{"formula": "(10-10) Sm1 Sn1 Zn1 surface", "sg": "P6₃/mmc", "case": "terminated by a half-occupied layer of Sm over ZnSn", "xc": "r²SCAN", "half the trace of the surface stress tensor (tensile positive) [N/m]": 1.0}
{"formula": "Cd1 S1", "sg": "P6₃mc", "case": "phosphorus atom occupying a sulfur lattice site, 2b site at fractional coordinates 1/3, 2/3, 0.96, optimal growth conditions for forming this defect", "xc": "r²SCAN+rVV10 with HSE06 band edges", "energy of defect formation with the Fermi level at the gap centre [eV]": 1.19}
{"formula": "4H-SiC", "sg": "P63mc", "case": "interstitial O next to interstitial O", "xc": "HSE06", "binding energy of the complex (Fermi energy at mid-gap, positive means attraction) [eV]": 1.14, "binding energy of the complex (Fermi energy at the conduction band edge, positive means attraction) [eV]": 0.09, "binding energy of the complex (neutral defects, positive means attraction) [eV]": 1.14}
{"formula": "Ba2 Cu2 F12 Fe1", "sg": "P-1", "xc": "r²SCAN", "minimum Cu–F interatomic distance [Å]": 1.86, "minimum Fe–F interatomic distance [Å]": 1.89, "minimum Ba–F interatomic distance [Å]": 2.70}
{"formula": "Ca2Ni7", "sg": "R-3m", "case": "(0001) surface, ending in half a plane of Ni over Ca", "xc": "r²SCAN", "local magnetic moment of the topmost Ni atoms [μB]": 0.59}
{"formula": "(110) cubic double perovskite Ba₂ZnWO₆ surface", "case": "terminated by 2 O over Ba₂ZnWO₂", "xc": "r²SCAN", "specific surface energy [J/m^2]": 0.97}
{"formula": "Br6 Na2 Sn1", "sg": "P-31m", "xc": "r²SCAN+rVV10", "layer exfoliation energy [meV Å⁻²]": 8.6, "E_exfol/atom [meV atom⁻¹]": 42, "exfoliation energy from a more stable stacking [meV Å⁻²]": 10.2}
{"formula": "Ca1 O6 V2", "sg": "C2/m", "case": "calcium vacancy migration, ion charge: 2, path: the easiest", "xc": "HSE06 on a learned potential's paths", "E_mig [eV]": 1.14}
{"formula": "(111) Ba3 O6 Ta1 surface", "sg": "C2/m", "case": "terminated by O over O, O and Ba", "xc": "r²SCAN", "half the trace of the surface stress tensor (tensile positive) [N/m]": 0.1}
{"formula": "ordered ZnTe₀.₅Se₀.₅", "sg": "I-42d", "case": "tellurium on the zinc site", "xc": "HSE06", "(+2/+1) double donor level above the valence band [eV]": 0.28, "(+2/+1) double donor level below the conduction band [eV]": 2.01, "(+1/0) donor level above the valence band [eV]": 0.70, "(+1/0) donor level below the conduction band [eV]": 1.58, "(0/-1) acceptor level above the valence band [eV]": 1.68, "(0/-1) acceptor level below the conduction band [eV]": 0.61}
{"formula": "Ag2CuPS4", "sg": "I-4", "case": "(112) surface, ending in S over 2 S and, on the other side, ending in S over Ag2CuP", "xc": "r²SCAN", "average surface energy of the two slab faces [J/m^2]": 0.36, "average isotropic surface stress (positive = tensile) [N/m]": 0.3}
{"formula": "(100) Cu4 Sc3 Zr1 surface", "sg": "P4/mmm", "case": "terminated by a half-occupied layer of Cu over Sc₃Zr", "xc": "r²SCAN", "average surface energy of the two slab faces [J/m^2]": 1.75, "average isotropic surface stress (positive = tensile) [N/m]": 0.9}
{"formula": "Ru₀.₇₅Cr₀.₂₅Si", "sg": "P2₁3", "case": "randomly mixed alloy", "xc": "r²SCAN", "atomic volume [A^3/atom]": 12.9}
{"formula": "Bi1 Ga1 In2 S6", "sg": "P2₁/m", "case": "nitrogen atom occupying a sulfur lattice site, Wyckoff position 2e (0.46, 0.25, 0.73), at the chemical potential limit most favorable to the defect", "xc": "r²SCAN+rVV10 with HSE06 band edges", "remark": "further charges may be stable", "energy of defect formation with the Fermi level at the gap centre [eV]": 2.45}
{"formula": "(103) Ca3 Cl2 Fe2 O5 surface", "sg": "I4/mmm", "case": "terminated by a half-occupied layer of Ca over Cl", "xc": "r²SCAN+U+rVV10", "outward shift δz of outer Ca atoms with respect to mid-slab [Å]": -0.57}
{"formula": "(100) antiperovskite Mn₃PtN surface", "sg": "Pm-3m", "case": "terminated by MnPt over Mn₂N", "xc": "r²SCAN", "vacuum work function [eV]": 4.44}
{"formula": "(110) ordered CuAlSe₀.₅S₁.₅ surface", "sg": "C2", "case": "terminated by Se over Al, from the bulk band edges", "xc": "r²SCAN", "EA [eV]": 3.56}
{"formula": "monoclinic Y₂O₃", "case": "interstitial lithium, in the growth regime where the defect forms most readily", "xc": "r²SCAN with HSE06 band edges", "remark": "further charges may be stable", "energy of defect formation with the Fermi level at the gap centre [eV]": -0.53}
{"formula": "3R-WS₂", "sg": "R3m", "case": "tungsten vacancy", "xc": "r²SCAN+rVV10 with HSE06 band edges", "remark": "further charges may be stable", "(0/-1) acceptor level above the valence band [eV]": 0.32, "(0/-1) acceptor level below the conduction band [eV]": 1.29, "(-1/-2) double acceptor level above the valence band [eV]": 0.81, "(-1/-2) double acceptor level below the conduction band [eV]": 0.80, "(-2/-3) triple acceptor level above the valence band [eV]": 1.33, "(-2/-3) triple acceptor level below the conduction band [eV]": 0.28}
{"formula": "AlTaO4", "sg": "Pbcn", "case": "(001) surface, ending in 2 O over AlTa", "xc": "r²SCAN", "specific surface energy [J/m^2]": 1.35}
{"formula": "strontianite (SrCO3)", "sg": "Pnma", "case": "La on Sr's site, in the growth that favours it most", "xc": "r²SCAN with HSE06 band edges", "energy of defect formation with the Fermi level at the gap centre [eV]": 0.13}
{"formula": "brownmillerite Sr₂In₂O₅", "sg": "Ima2", "case": "lanthanum atom occupying a strontium lattice site, in the growth regime where the defect forms most readily", "xc": "r²SCAN with HSE06 band edges", "energy of defect formation with the Fermi level at the gap centre [eV]": -0.66}
{"formula": "Bi1 Ga1 Ir2 S6", "sg": "P2₁/m", "case": "iridium vacancy, on the 2e position, fractional coordinates 0.25, 0.25, 0.75", "xc": "HSE06", "remark": "further charges may be stable", "(+1/-1) transition level above the valence band [eV]": 0.24, "(+1/-1) transition level below the conduction band [eV]": 1.40, "(-1/-2) double acceptor level above the valence band [eV]": 0.36, "(-1/-2) double acceptor level below the conduction band [eV]": 1.28, "(-2/-3) triple acceptor level above the valence band [eV]": 0.46, "(-2/-3) triple acceptor level below the conduction band [eV]": 1.18}
{"formula": "Al1 Cu1 P2 Se6", "sg": "R3", "case": "arsenic atom occupying a selenium lattice site, 9b (0.03 0.65 0.98), allowed μi giving the lowest defect E_form", "xc": "r²SCAN+rVV10 with HSE06 band edges", "defect formation energy ΔHD,q (q = +1, EF = EV) [eV]": 0.60, "defect formation energy ΔHD,q (q = 0, EF = EV) [eV]": 1.11, "defect formation energy ΔHD,q (q = -1, EF = EV) [eV]": 2.30}
{"formula": "Cd2ZnTe3", "sg": "Cc", "case": "Cd vacancy, site 4a at 0 0.08 0", "xc": "r²SCAN+rVV10 with HSE06 band edges", "remark": "further charges may be stable", "(+2/0) transition level above the valence band [eV]": 0.01, "(+2/0) transition level below the conduction band [eV]": 1.75, "(0/-2) transition level above the valence band [eV]": 0.34, "(0/-2) transition level below the conduction band [eV]": 1.42}
{"formula": "(101) Al2 Ge1 S1 surface", "sg": "I-42d", "case": "terminated by a half-occupied layer of Al over S, Al and Ge, from the bulk band edges", "xc": "r²SCAN", "ionization energy [eV]": 5.06}
{"formula": "monoclinic ZrO2", "sg": "P21/c", "case": "La on Zr's site next to Ta on Zr's site", "xc": "PBE0", "remark": "the host may rearrange around La_Zr–Ta_Zr(+2); the host may rearrange around La_Zr(+1)", "binding energy of the complex ((La_Zr-Ta_Zr)⁺² from La_Zr⁺¹ + Ta_Zr⁺¹, positive means attraction) [eV]": 0.08}
{"formula": "Ca1 Ge2 O5", "sg": "Pbam", "case": "germanium on the calcium site", "xc": "r²SCAN with HSE06 band edges", "ZPL for capture of a valence-band hole (initial charge state 0) [eV]": 2.66, "Franck–Condon relaxation energy on hole trapping by the 0 charge state [eV]": 1.16, "average phonon energy for hole capture in charge state 0 [meV]": 54, "Huang–Rhys factor (lower bound) for hole capture in the 0 charge state": 21.5, "classical activation energy for non-radiative capture of a hole by the defect with charge 0 [eV]": 0.49, "luminescence band maximum for radiative capture of a hole by the defect with charge 0 [eV]": 1.50}
{"formula": "β-Ta", "sg": "P42/mnm", "case": "(110) surface, ending in 2 Ta over 2 Ta and 4 Ta", "xc": "r²SCAN", "half the trace of the surface stress tensor (tensile positive) [N/m]": 3.1}
{"formula": "Ba1 Cu1 Se1 Te2 Y1", "sg": "Cmcm", "case": "nitrogen atom occupying a tellurium lattice site, in the growth regime where the defect forms most readily", "xc": "r²SCAN+rVV10 with HSE06 band edges", "remark": "further charges may be stable", "energy of defect formation with the Fermi level at the gap centre [eV]": 2.81}
{"formula": "(010) C54 TiGe₂ surface", "sg": "Fddd", "case": "terminated by Ge over Ti", "xc": "r²SCAN", "half the trace of the surface stress tensor (tensile positive) [N/m]": 0.8}
{"formula": "orthorhombic perovskite SrHfO₃", "sg": "Pnma", "case": "strontium self-interstitial, in the growth regime where the defect forms most readily", "xc": "r²SCAN with HSE06 band edges", "remark": "further charges may be stable", "defect formation energy ΔHD,q (q = +2, EF = EV) [eV]": -3.38, "defect formation energy ΔHD,q (q = 0, EF = EV) [eV]": 7.89}